DFT results

When a Hf atom (bonded to 4 I, and to 2 F of the surface) of intact adsorbed HfI4 on fluorinated (-111) facet of m-HfO2 (θ_F = 18.3 nm⁻²) (θ = 0.76 nm⁻²) is calculated with r2SCAN ΔSCF on r2SCAN+rVV10 geometries (remark: its lab check passed, but had no case like this; the surface is metastable, as it has a lower form; its calibration, in a metal, may not carry over; at best metastable, as a reacted form is lower; a bond of the surface opens; less sure for a transition metal in a compound), the Hf 4f7/2 binding energy (referenced to the vacuum level of the adsorbate-free surface, calibrated to one measured line) is 23.01 eV. We ran HSE06 ΔSCF on r2SCAN+rVV10 geometries on a Hf atom (bonded to 4 N, and to O of the surface) of intact adsorbed Hf(NEtMe)4 on amorphous InGaZnO4 with a surface OH density of 6.9 nm⁻² (θ = 0.43 nm⁻²) (remark: its lab check passed, but had no case like this; one small patch, and a learned potential made the glass; the surface is metastable, as it has a lower form; its calibration, in a metal, may not carry over; at best metastable, as a reacted form is lower; less sure for a transition metal in a compound) and found that its Hf 4f7/2 binding energy (referenced to the vacuum level of the adsorbate-free surface, calibrated to one measured line) is 20.23 eV. We ran PBEsol ΔSCF on r2SCAN+rVV10 geometries on a Hf atom (in C8H24HfN4; bonded to 4 N, and to Cl of the surface) of reacted Hf(NMe2)4 (turned into C8H24ClHfN4 (with Cl from the slab, on Ge)) on germanium (100) surface in the 2×1 reconstruction with one chlorine atom bonded to each dimer atom (θ = 0.78 nm⁻²) (remark: its lab check passed, but had no case like this; its calibration, in a metal, may not carry over; other products may be lower; less sure for a transition metal in a compound) and found that its Hf 4f7/2 binding energy (referenced to the vacuum level of the adsorbate-free surface, calibrated to one measured line) is 20.34 eV. We ran PBEsol ΔSCF on r2SCAN+rVV10 geometries on a Hf atom (bonded to 4 F, and to 2 O of the surface) of intact adsorbed HfF4 on am-SiO2 with a surface F concentration of 4.1 at./nm² (θ = 0.69 nm⁻²) (remark: its lab check passed, but had no case like this; one small patch, and a learned potential made the glass; the surface is metastable, as it has a lower form; its calibration, in a metal, may not carry over; less sure for a transition metal in a compound) and found that its Hf 4f7/2 binding energy (referenced to the vacuum level of the adsorbate-free surface, calibrated to one measured line) is 23.47 eV.